{"compound": "SrCaZn2As3", "space_group": "No. 2", "system": "neutral Zn-on-Ca antisite defect, 28-atom supercell, elemental reference states", "method": "PBEsol", "formation energy [eV]": 3.15}
{"compound": "MgLa2Cu3Zn4", "space_group": "No. 115", "system": "neutral vacant Zn site (site 2 of 3), 40-atom supercell, elemental reference states", "method": "SevenNet-l3i5 (machine-learned potential)", "formation energy [eV]": 1.21}
{"compound": "Cd6SSe2Te3", "space_group": "No. 25", "system": "neutral Te-on-Cd antisite defect (site 1 of 4), 24-atom supercell, elemental reference states", "method": "PET-OMat-S (machine-learned potential)", "formation energy [eV]": 2.35}
{"compound": "Nb2AuC", "space_group": "No. 166", "system": "neutral Nb self-interstitial, 28-atom supercell, elemental reference states", "method": "r2SCAN", "formation energy [eV]": 2.20}
{"compound": "ordered MoS0.5Se1.5", "space_group": "No. 25", "system": "neutral vacant S site, 48-atom supercell, elemental reference states", "method": "r2SCAN+rVV10", "formation energy [eV]": 3.43}
{"compound": "Hf3Zr2TaN6", "space_group": "P3m1", "system": "neutral Ta-on-Hf antisite (site 3 of 3), 48-atom cell, from the pure elements", "method": "r2SCAN+rVV10", "formation energy [eV]": 1.49}
{"compound": "In5Ga3Se5S3", "space_group": "No. 156", "system": "neutral vacant In site (site 4 of 5), 48-atom supercell, elemental reference states", "method": "vdW-DF2", "remark": "doubtful: it includes the strain energy of another functional's geometry", "formation energy [eV]": 2.65}
{"compound": "Ti2AgAl3", "space_group": "No. 166", "system": "neutral interstitial He atom, 24-atom supercell, elemental reference states", "method": "MS-PBEl", "remark": "doubtful: it includes the strain energy of another functional's geometry", "formation energy [eV]": 2.98}
{"compound": "Ga9NAs8", "space_group": "No. 157", "system": "neutral interstitial H atom, 36-atom supercell, elemental reference states", "method": "MACE-MPA-0+D3(BJ) (machine-learned potential)", "formation energy [eV]": 0.26}
{"compound": "Zr", "space_group": "No. 225", "system": "neutral interstitial B atom, 27-atom supercell, elemental reference states", "method": "r2SCAN", "formation energy [eV]": -0.75}
{"compound": "SrCu3O4", "space_group": "No. 123", "system": "neutral vacant O site, 32-atom supercell, elemental reference states", "method": "PBEsol", "formation energy [eV]": 2.18}
{"compound": "Ta2MoN3", "space_group": "No. 26", "system": "neutral vacant N site (next to 2 Mo and 3 Ta), 24-atom supercell, elemental reference states", "method": "OFR2", "remark": "doubtful: it includes the strain energy of another functional's geometry", "formation energy [eV]": 2.21}
{"compound": "Sn3Ge7", "space_group": "Imm2", "system": "neutral Ge vacancy (site 3 of 7), 30-atom cell, Sn-rich", "method": "HSE06", "remark": "doubtful: it includes the strain energy of another functional's geometry", "formation energy [eV]": 2.96}
{"compound": "ordered Sn0.25Ge0.75Se2", "space_group": "No. 5", "system": "neutral vacant Ge site (site 1 of 2), 36-atom supercell, elemental reference states", "method": "r2SCAN+D3(BJ)-ATM+SOC", "remark": "doubtful: it includes the strain energy of another functional's geometry", "formation energy [eV]": 2.95}
{"compound": "Pt3ZrTeSe7", "space_group": "No. 156", "system": "neutral vacant Pt site (site 3 of 3), 36-atom supercell, elemental reference states", "method": "rVV10", "formation energy [eV]": 2.39}
{"compound": "In2MnZr2S6", "space_group": "C2/m", "system": "neutral Zr vacancy, 33-atom cell, from the pure elements", "method": "r2SCAN", "remark": "not the ground state", "formation energy [eV]": 6.65}